RPBE run on monoclinic CoCu5 (P2/m) finished: density of states within about 0.2 eV of the Fermi level = 0.549 states/eV per atom, spin polarisation near the Fermi level = -42.67 %, largest spin moment on one atom = 1.417 μB
PBE run on orthorhombic ordered TiGa0.5Al0.5 (Pmmm) finished: lattice constant a = 2.823 Å, lattice constant b = 4.032 Å, lattice constant c = 5.614 Å